{"formula": "CH + O⁺ + 2e⁻ channel in the electron ionization of gas-phase HCO", "xc": "ωB97M-V//ωB97X-D3(BJ)", "remark": "not checked against measurements; unsure, as CCSD(T) disagrees", "thermochemical threshold at 0 K [eV]": 22.07}
{"formula": "the gas-phase dissociative ionization e⁻ + SiF3Cl → SiF2Cl + F⁺ + 2 e⁻", "xc": "CCSD(T)//ωB97X-D3(BJ)", "remark": "not checked against measurements", "thermochemical threshold at 0 K [eV]": 24.29}
{"formula": "gas-phase dissociative electron attachment e⁻ + Rh(MeCp)(C4H6) → Rh(C4H6) + MeCp⁻", "case": "ligand: butadiene", "xc": "ωB97M-V//ωB97X-D3(BJ)", "remark": "not checked against measurements", "thermochemical threshold at 0 K [eV]": 2.63}
{"formula": "SiHClI + Br⁺ + 2e⁻ channel in the electron ionization of gas-phase SiHClBrI", "xc": "B2GP-PLYP-D3(BJ)//ωB97X-D3(BJ)", "remark": "not checked against measurements", "thermochemical threshold at 0 K [eV]": 15.48}
{"formula": "gas-phase ion-pair formation e⁻ + VCl3(OEt) → VCl2(OEt)⁺ + Cl⁻ + e⁻", "xc": "B2GP-PLYP-D3(BJ)//ωB97X-D3(BJ)", "remark": "not checked against measurements", "thermochemical threshold at 0 K [eV]": 7.90}
{"formula": "gas-phase dissociative electron attachment e⁻ + MoCp2Br → MoCp2⁻ + Br", "xc": "B2GP-PLYP-D3(BJ)//ωB97X-D3(BJ)", "remark": "not checked against measurements", "thermochemical threshold at 0 K [eV]": 2.39}
{"formula": "gas-phase dissociative ionization e⁻ + SnMe3(CH2SiMe3) → SnMe3 + CH2SiMe3⁺ (rearranged) + 2 e⁻", "xc": "ωB97M-V//ωB97X-D3(BJ)", "remark": "not checked against measurements", "thermochemical threshold at 0 K [eV]": 9.39}
{"formula": "gas-phase dipolar dissociation e⁻ + Au(PH3) → PH3⁺ + Au⁻ + e⁻", "xc": "B2GP-PLYP-D3(BJ)//ωB97X-D3(BJ)", "remark": "not checked against measurements", "thermochemical threshold at 0 K [eV]": 8.46}
{"formula": "reaction ZrHCl(g) + e⁻ → ZrH⁺(g) + Cl(g) + 2e⁻", "xc": "CCSD(T)//ωB97X-D3(BJ)", "remark": "not checked against measurements", "thermochemical threshold at 0 K [eV]": 11.86}
{"formula": "gas-phase dissociative electron attachment e⁻ + ZnEt2(OH2) → ZnEt(OH2) + C2H5⁻", "xc": "B2GP-PLYP-D3(BJ)//ωB97X-D3(BJ)", "remark": "not checked against measurements", "thermochemical threshold at 0 K [eV]": 3.18}
{"formula": "dissociative electron capture by gaseous MoH3 to give MoH2 + H⁻", "xc": "r2SCAN-D4//ωB97X-D3(BJ)", "remark": "not checked against measurements", "thermochemical threshold at 0 K [eV]": 1.76}
{"formula": "gas-phase dissociative ionization e⁻ + HNsBu2 → CH3CH2CHNHCH(CH3)CH2CH3⁺ + CH3 + 2 e⁻", "case": "parent molecule: di-sec-butylamine", "xc": "B2GP-PLYP-D3(BJ)//ωB97X-D3(BJ)", "remark": "this method's mean absolute error is over its lab check's limit", "thermochemical threshold at 0 K [eV]": 8.21}